Computed values

With G0W0@r2SCAN, before the exciton, we obtain for Y11AgNb3ReO28 (space group P1) a calculated fundamental gap from G0W0 without electron–hole interaction of 2.00 eV.

With G0W0@r2SCAN, before the exciton, we obtain for Hf5Sn7O24 (space group Pmmm) a calculated fundamental gap from G0W0 without electron–hole interaction of 4.40 eV.

With G0W0@r2SCAN, before the exciton, we obtain for AgBe6Au11O24 (space group C2/m) a calculated fundamental gap from G0W0 without electron–hole interaction of 2.53 eV.

Calculations on LiMgCdGaO4 (space group Pc) with G0W0@r2SCAN, before the exciton yield a calculated fundamental gap from G0W0 without electron–hole interaction of 4.57 eV.

With G0W0@r2SCAN, before the exciton, we obtain for Sc2S3 (space group Fddd) a calculated fundamental gap from G0W0 without electron–hole interaction of 2.50 eV.

Calculations on Zr3SnO8 (space group P-43m) with G0W0@r2SCAN, before the exciton yield a calculated fundamental gap from G0W0 without electron–hole interaction of 6.07 eV.

Calculations on Sr2Bi2O5 (space group Pnma) with G0W0@r2SCAN, before the exciton yield a calculated fundamental gap from G0W0 without electron–hole interaction of 3.98 eV.

With G0W0@r2SCAN, before the exciton, we obtain for Al2Ge5O13 (space group P-1) a calculated fundamental gap from G0W0 without electron–hole interaction of 5.04 eV.

Calculations on Li2Mg5In2O9 (space group Cm) with G0W0@r2SCAN, before the exciton yield a calculated fundamental gap from G0W0 without electron–hole interaction of 5.56 eV.

Calculations on Ca26ThC27Se9 (space group P-6m2) with G0W0@r2SCAN, before the exciton yield a calculated fundamental gap from G0W0 without electron–hole interaction of 1.23 eV.

With G0W0@r2SCAN, before the exciton, we obtain for Ca15OsO16 (space group P4/mmm) a calculated fundamental gap from G0W0 without electron–hole interaction of 3.52 eV.

With G0W0@r2SCAN, before the exciton, we obtain for MgAl2SiP4 (space group I-42m) a calculated fundamental gap from G0W0 without electron–hole interaction of 2.51 eV.

With G0W0@r2SCAN, before the exciton, we obtain for RbReO4 (space group I41/a) a calculated fundamental gap from G0W0 without electron–hole interaction of 7.55 eV.

Calculations on Ca10Al3Ti4Ta3Si10O50 (space group P-1) with G0W0@r2SCAN, before the exciton yield a calculated fundamental gap from G0W0 without electron–hole interaction of 5.56 eV.

With G0W0@r2SCAN, before the exciton, we obtain for TiV2MoO10 (space group P21) a calculated fundamental gap from G0W0 without electron–hole interaction of 3.47 eV.

With G0W0@r2SCAN, before the exciton, we obtain for RaBa3SrO(O2)4 (space group I4mm) a calculated fundamental gap from G0W0 without electron–hole interaction of 4.12 eV.